According to r2SCAN, Cl at an interstitial site in amorphous Ga-Zn oxide (Ga:Zn = 2:1 at. ratio) (charge -1, as a chloride ion, with Cl bonded to Ga at 2.21 Å) (remark: a learned potential made the glass) has a highest harmonic vibrational frequency of the defect atoms (host fixed) of 303 cm^-1 and a Bader charge of that Cl of -0.66 e.
At the r2SCAN level, interstitial Cl in amorphous In-Ga-Zn oxide (In:Ga:Zn = 1:1:4) (charge -1, as a chloride ion, with Cl bonded to Zn at 2.45 Å, Zn at 2.49 Å, Zn at 2.65 Å, Zn at 2.76 Å) (remark: a learned potential made the glass) shows a highest harmonic vibrational frequency of the defect atoms (host fixed) of 208 cm^-1 and a Bader charge of that Cl of -0.68 e.
At the r2SCAN level, Cl_i in a-In-Ga-Zn-O (In:Ga:Zn = 5:1:6) (charge -1, as a chloride ion, with Cl bonded to Zn at 2.45 Å, Zn at 2.53 Å, In at 2.63 Å, In at 2.75 Å) (remark: a learned potential made the glass) shows a highest harmonic vibrational frequency of the defect atoms (host fixed) of 258 cm^-1 and a Bader charge of that Cl of -0.68 e.
According to r2SCAN, a water molecule added to amorphous gallium–zinc oxide (Ga:Zn = 5:1), either intact or as two hydroxyl groups (charge 0, as a whole molecule, with O bonded to Ga at 1.96 Å) (remark: a learned potential made the glass) has a highest harmonic vibrational frequency of the defect atoms (host fixed) of 3648 cm^-1 and a Bader charge of that O of -1.28 e.
According to r2SCAN, interstitial O in amorphous In-Ga-Zn oxide (In:Ga:Zn = 1:3:6) (charge -2, as an oxide ion, with O bonded to Ga at 1.84 Å, Zn at 1.89 Å, Zn at 2.08 Å) (remark: a learned potential made the glass) has a highest harmonic vibrational frequency of the defect atoms (host fixed) of 609 cm^-1 and a Bader charge of that O of -1.29 e.